Calculated properties

cubic Ti4O3N (Pm-3m, No. 221); r²SCAN; contrast of the reflectance between polarisations at 555 nm: 0 points
monoclinic Mg2Sn9O13 (C2/m, No. 12); r²SCAN; contrast of the reflectance between polarisations at 555 nm: 56 points
Pr2SbO2 (I4/mmm); r²SCAN; contrast of the reflectance between polarisations at 555 nm: 22 points
InZr2Te4 (C2/m); r²SCAN; contrast of the reflectance between polarisations at 555 nm: 12 points
inverse perovskite Tm3InN; r²SCAN+rVV10; contrast of the reflectance between polarisations at 555 nm: 0 points
tetragonal La4TaN5 (I4, No. 79); r²SCAN; contrast of the reflectance between polarisations at 555 nm: 3 points
monoclinic Sc5SiSe5 (C2/m, No. 12); r²SCAN; contrast of the reflectance between polarisations at 555 nm: 4 points
Ba2InO4 (I4/mmm); r²SCAN+rVV10; contrast of the reflectance between polarisations at 555 nm: 22 points
orthorhombic Sc3SeS2 (Immm, No. 71); r²SCAN; contrast of the reflectance between polarisations at 555 nm: 11 points
Ca3Zn (Cmcm); r²SCAN; contrast of the reflectance between polarisations at 555 nm: 5 points